## the reaction Rh(EtCp)(chd)* + O* → Rh(EtCp)* + cyclo[CH(O)CHCH2CH2CHCH]* on Rh(211) precovered with 7.9 O per nm², 1.78 nm² cell, chd: 1,3-cyclohexadiene
harmonic transition-state theory on r²SCAN+rVV10//rev-vdW-DF2 results
remark: the same calculation in rev-vdW-DF2 missed its lab check on clean surfaces' barriers; the layer rearranges into a higher form than its reference, and a lower one may exist; an adsorbate's ring lies on the surface, and has nearly left its metal; the barrier may be too high, as the path starts above the reactants' lowest state; the barrier may be too low, as DFT didn't follow the whole path; DFT didn't follow the whole path; the slab's lower magnetic state isn't used; may be too fast, as any rise to the separated fragments isn't counted
log10 of the forward rate coefficient in s⁻¹ per surface site at 200 °C, for unit coverages of the reactants: -18.1
log10 of the forward rate coefficient in s⁻¹ per surface site at 300 °C, for unit coverages of the reactants: -12.6
log10 of the forward rate coefficient in s⁻¹ per surface site at 400 °C, for unit coverages of the reactants: -8.8

## MoOCl3* dissociation to MoCl3* + O* on NH/Mo(110) with 10.7 NH species/nm², simulation cell of 1.12 nm² in the surface plane
harmonic transition-state theory on rev-vdW-DF2 results
remark: this method missed its lab check on clean surfaces' barriers; the layer rearranges into a higher form than its reference, and a lower one may exist; it may split as it lands; may be too fast, as any rise to the separated fragments isn't counted; further bonds break past the saddle
log10 of the forward rate coefficient in s⁻¹ at 200 °C: -0.2
log10 of the forward rate coefficient in s⁻¹ at 300 °C: 2.1
log10 of the forward rate coefficient in s⁻¹ at 400 °C: 3.6

## breakup of surface-bound HCOOH into adsorbed HCO and OH fragments on the (0001) face of ruthenium already carrying 5.9 CH3 per square nanometer, simulation cell of 1.02 nm² in the surface plane
harmonic transition-state theory on RPBE//rev-vdW-DF2 results
log10 of the forward rate coefficient in s⁻¹ at 200 °C: 6.1
log10 of the forward rate coefficient in s⁻¹ at 300 °C: 7.2
log10 of the forward rate coefficient in s⁻¹ at 400 °C: 8.0

## the reaction CH3CH(CH3)NCC* → CH3CH(CH3)N* + C2* on Co/Si-terminated CoSi2(110)
harmonic transition-state theory on optB88-vdW//rev-vdW-DF2 results
remark: the same calculation in rev-vdW-DF2 missed its lab check on barriers
log10 of the forward rate coefficient in s⁻¹ at 200 °C: 7.3
log10 of the forward rate coefficient in s⁻¹ at 300 °C: 8.4
log10 of the forward rate coefficient in s⁻¹ at 400 °C: 9.2
common logarithm of the rate constant of the back reaction in s⁻¹ per site, at 300 °C and unit coverages: 3.7

## surface reaction CH3CH2OH(ads) → CH3CHOH(ads) + H(ads) on Ir(111) precovered with 1.9 ethylcyclopentadienyl groups per nm², simulation cell of 1.61 nm² in the surface plane
harmonic transition-state theory on r²SCAN+rVV10//rev-vdW-DF2 results
remark: the same calculation in rev-vdW-DF2 missed its lab check on clean surfaces' barriers
log10 of the forward rate coefficient in s⁻¹ at 200 °C: 6.8
log10 of the forward rate coefficient in s⁻¹ at 300 °C: 7.8
log10 of the forward rate coefficient in s⁻¹ at 400 °C: 8.5
common logarithm of the rate constant of the back reaction in s⁻¹ per site, at 300 °C and unit coverages: 7.2

## reaction Ni(acac)* → Ni* + acac* on Ni/Si-terminated NiSi(010) (axes b < a < c), acac: acetylacetonate
harmonic transition-state theory on r²SCAN+rVV10//rev-vdW-DF2 results
remark: the same calculation in rev-vdW-DF2 missed its lab check on barriers; the surface itself rearranges; no saddle was found on the path
log10 of the forward rate coefficient in s⁻¹ at 200 °C: 6.8
log10 of the forward rate coefficient in s⁻¹ at 300 °C: 8.2
log10 of the forward rate coefficient in s⁻¹ at 400 °C: 9.1
common logarithm of the rate constant of the back reaction in s⁻¹ per site, at 300 °C and unit coverages: -5.1

## surface step MoF5* + H* → MoF4* + HF* on the Si-terminated (112) surface of tetragonal MoSi2 with 7.3 pre-adsorbed H per nm², simulation cell of 1.24 nm² in the surface plane
harmonic transition-state theory on RPBE//rev-vdW-DF2 results
remark: the surface itself rearranges; the layer rearranges into a higher form than its reference, and a lower one may exist; the path may rise further; only an estimate, as no saddle converged; may be too fast, as any rise to the separated fragments isn't counted; further bonds break past the saddle
log10 of the forward rate coefficient in s⁻¹ per surface site at 200 °C, for unit coverages of the reactants: -5.4
log10 of the forward rate coefficient in s⁻¹ per surface site at 300 °C, for unit coverages of the reactants: -2.1
log10 of the forward rate coefficient in s⁻¹ per surface site at 400 °C, for unit coverages of the reactants: 0.3

## the reaction Cu(CH3N(CH3)CH2C(CH3)O)(dmap)* → Cu(dmap)* + CH3N(CH3)CH2C(CH3)O* on Al/Cu-terminated θ-CuAl2(101), dmap: 1-dimethylamino-2-propoxide
harmonic transition-state theory on r²SCAN+rVV10//rev-vdW-DF2 results
remark: the same calculation in rev-vdW-DF2 missed its lab check on barriers; a bond is so stretched that an adsorbate may be little more than its pieces
log10 of the forward rate coefficient in s⁻¹ at 200 °C: 10.0
log10 of the forward rate coefficient in s⁻¹ at 300 °C: 10.5
log10 of the forward rate coefficient in s⁻¹ at 400 °C: 10.8

## H2O + Cl → HCl + OH reaction with all species adsorbed on Al/Ru-terminated RuAl(110)
harmonic transition-state theory on rev-vdW-DF2 results
remark: this method missed its lab check on barriers
log10 of the forward rate coefficient in s⁻¹ per surface site at 200 °C, for unit coverages of the reactants: 3.7
log10 of the forward rate coefficient in s⁻¹ per surface site at 300 °C, for unit coverages of the reactants: 5.2
log10 of the forward rate coefficient in s⁻¹ per surface site at 400 °C, for unit coverages of the reactants: 6.3
common logarithm of the rate constant of the back reaction in s⁻¹ per site, at 300 °C and unit coverages: 10.8

## the reaction Al(CH3CH(CH2)CH3)2F* → Al(CH3CH(CH2)CH3)2* + F* on Al-terminated D023-ZrAl3(110)
harmonic transition-state theory on RPBE//rev-vdW-DF2 results
log10 of the forward rate coefficient in s⁻¹ at 200 °C: 9.5
log10 of the forward rate coefficient in s⁻¹ at 300 °C: 10.1
log10 of the forward rate coefficient in s⁻¹ at 400 °C: 10.6
common logarithm of the rate constant of the back reaction in s⁻¹ per site, at 300 °C and unit coverages: 10.9
log10 of the reaction probability per incident gas molecule at 300 °C: -5.6